First-principles data

Crystal & Space group & Theory & Vibrational free energy (50 K) [meV/atom] & Vibrational free energy (100 K) [meV/atom] & Vibrational free energy (200 K) [meV/atom] & Vibrational free energy (298 K) [meV/atom] & Vibrational free energy (600 K) [meV/atom] & Vibrational free energy (1000 K) [meV/atom] \\
\hline
Na2TcBr6 & #14 & r²SCAN+rVV10 & 21 & 14 & -14 & -53 & -218 & -496 \\
CdAlAsSe & R3m & r²SCAN+rVV10 & 33 & 28 & 7 & -24 & -161 & -402 \\
Tl6SCl4 & #128 & r²SCAN+rVV10 & 12 & 1 & -37 & -87 & -285 & -608 \\
PrMgPt & P-62m & DFT (r2SCAN) & 23 & 16 & -10 & -47 & -206 & -476 \\
aluminum orthophosphate (AlPO4) & #82 & DFT (r2SCAN) & 102 & 101 & 94 & 81 & 13 & -128 \\
TlTmSe2 & #166 & r²SCAN+rVV10 & 17 & 9 & -22 & -64 & -239 & -531 \\
Ba3TlBr & #11 & r²SCAN+rVV10 & 9 & -3 & -43 & -95 & -300 & -632 \\
HfGe2 & Cmcm & DFT (r2SCAN) & 28 & 25 & 5 & -26 & -163 & -405 \\
LiAg3Ir2O6 & #12 & DFT (r2SCAN) & 56 & 53 & 40 & 18 & -86 & -281 \\
Na3BiO3 & #217 & DFT (r2SCAN) & 47 & 44 & 30 & 8 & -103 & -307 \\
GeSi2As3 & #12 & r²SCAN+rVV10 & 42 & 39 & 23 & -2 & -120 & -335 \\
LaInTeO6 & #163 & DFT (r2SCAN) & 65 & 63 & 53 & 35 & -55 & -230 \\